{"formula": "NaWO3", "sg": "Pm-3m", "xc": "r2SCAN+U", "remark": "metallic, and in good metals electrons carry most of the heat", "bulk over shear modulus": 2.00, "longitudinal sound speed [km/s]": 7.05, "transverse sound speed [km/s]": 3.86, "mean sound speed [km/s]": 4.31, "Debye temperature [K]": 564, "minimum lattice thermal conductivity [W/(m K)]": 1.6}